crystal & symmetry & case & method & remark & result \\
\hline
MoTi$_{2}$In & P4/mmm, No. 123 & - & PET-OMat-S (machine-learned potential) & - & modulus of rigidity (Hill average) 59.43 GPa; Hill-averaged Young's modulus 152.7 GPa; elastic tensor component C$_{11}$ 218.8 GPa; elastic tensor component C$_{12}$ 81.17 GPa; elastic tensor component C$_{13}$ 81.61 GPa; elastic tensor component C$_{33}$ 152.6 GPa \\
SnAs$_{2}$Te$_{4}$ & R$\bar{3}$m, No. 166 & - & optB88-vdW & - & V/N 31.0 A^3/atom \\
Ni$_{2}$C & I4/mcm, No. 140 & at 8 GPa & LDA & - & calculated energy gap 0.00 eV \\
Ga$_{2}$BAs$_{3}$ & P3m1, No. 156 & - & PET-OMAD-S (machine-learned potential) & without LO-TO splitting & highest-frequency Γ mode without LO–TO splitting 621 cm^-1 \\
TaNa$_{7}$O$_{6}$ & R3, No. 146 & - & PBEsol & - & K$_{0}$ 68 GPa \\
WMo3Se4Te4 & P3m1 & +1.12% shear strain between [1-100] and [11-20] & r²SCAN+D3(BJ) & - & lowest zone-center optical phonon frequency (negative if imaginary) 16.11 cm^-1 \\
wurtzite BeSe & P63mc & +4.5% shear strain between [1-100] and [11-20] & r2SCAN & - & lowest zone-center optical phonon frequency (negative if imaginary) 99.77 cm^-1; mean κ$_{lat}$ (T = 300 K) 77.86 W/m·K; phonon thermal conductivity κ$_{ph}$ in the plane normal to c at room temperature 78.44 W/m·K; κ$_{L}$,c(300 K) 76.69 W/m·K; average κ$_{L}$ at room temperature (isotopically pure) 169.6 W/m·K \\
SnZn$_{2}$O$_{4}$ & Imma, No. 74 & - & r2SCAN & - & calculated direct band gap 0.664 eV \\
ZnRhSc$_{2}$ & P4/mmm, No. 123 & - & PBEsol & - & lowest zone-center optical phonon frequency (negative if imaginary) 120.7 cm^-1; phonon-limited resistivity along the c axis at room temperature 15.37 μΩ cm; electron-phonon mass enhancement parameter λ 0.298; electronic mean free path ℓ at room temperature 8.143 nm \\
Al$_{2}$ScIn$_{3}$Sb$_{6}$ & Pmm2, No. 25 & - & HSE06 & - & heat of formation -0.30 eV atom⁻¹ \\
defect chalcopyrite Ga$_{2}$MnSe$_{4}$ & - & -3.6% biaxial strain in the (001) plane, other dimensions held & HSE06 & - & ⟨d$_{NN}$⟩ 2.417 Å; shortest Se nearest-neighbour distance 2.398 Å; longest Se bond length in the first coordination shell 2.521 Å \\
AlNb$_{2}$Hf & P4/mmm, No. 123 & - & r²SCAN+SOC & - & density of states N(E) averaged over approximately E$_{F}$ ± 0.2 eV 0.916 states/eV per atom; mean Fermi velocity ⟨v$_{F}$⟩ 3.115 10⁵ m/s \\
Ga$_{3}$InNP$_{2}$As & Pmm2, No. 25 & +1.5% biaxial strain in the (001) plane & MACE-MPA-0 (machine-learned potential) & without LO-TO splitting & highest-frequency Γ mode without LO–TO splitting 443 cm^-1 \\
BiSbO$_{3}$ & Pna2$_{1}$, No. 33 & -3% uniaxial strain along [100] & r2SCAN & without LO-TO splitting & highest-frequency Γ mode without LO–TO splitting 670 cm^-1 \\
InSc$_{2}$N & P6$_{3}$/mmc, No. 194 & on the lattice of Y2InN & HSE06 & - & density of states N(E) averaged over approximately E$_{F}$ ± 0.2 eV 0.536 states/eV per atom \\
ordered Sr$_{0.5}$Ca$_{0.5}$PtGa & P$\bar{3}$m1, No. 164 & on the lattice of SrYPt2Ga2 & AM05 & - & density of states N(E) averaged over approximately E$_{F}$ ± 0.2 eV 0.598 states/eV per atom \\
AuCd-type IrMo & - & -3% uniaxial strain along [001] & MACE-MPA-0 (machine-learned potential) & - & lowest zone-center optical phonon frequency (negative if imaginary) 104.1 cm^-1 \\
HfPtS3Te & P3m1 & - & PBEsol & - & density of states N(E) averaged over approximately E$_{F}$ ± 0.2 eV 0.168 states/eV per atom \\
Sr$_{4}$GeTeI$_{2}$ & P2/m, No. 10 & +3% uniaxial strain along [100], other dimensions held & PBEsol & doubtful: the gap is so narrow that the bands may be crossed or inverted & calculated energy gap 0.06 eV \\
Ca$_{3}$SeC$_{3}$ & P$\bar{6}$m2, No. 187 & -2.25% uniaxial strain along [0001] & SG4 & - & V/N 18.2 A^3/atom \\
Ga$_{2}$SSe$_{2}$ & I4$_{1}$md, No. 109 & - & SevenNet-l3i5 (machine-learned potential) & - & V/N 28.8 A^3/atom \\
TaCo3 & Fmmm & - & PBEsol+DMFT & - & maximum long-time d-shell magnetic moment in the paramagnetic phase 0.446 Bohr magnetons; maximum instantaneous local moment of a d shell 1.491 Bohr magnetons; quasiparticle mass renormalization 1.688 \\
MoTa$_{2}$ZrSi$_{2}$ & Cm, No. 8 & - & PBEsol & - & lowest zone-center optical phonon frequency (negative if imaginary) 107.8 cm^-1; electron-phonon mass enhancement parameter λ 0.353; electronic mean free path ℓ at room temperature 4.218 nm \\
Zn$_{2}$Ba$_{2}$Sb$_{2}$O & P6$_{3}$/mmc, No. 194 & - & PBEsol & - & K$_{0}$ 51 GPa \\